Calculated properties

| Crystal | Space group | Case | measured | Method | Theoretical E_gap [eV] |
|---|---|---|---|---|---|
| K3Ta2AsS11 | Cc, monoclinic | r2SCAN-optimized structure | optical gap = 2.21 eV (powder, electronic absorption spectroscopy) | HISS | 3.19 |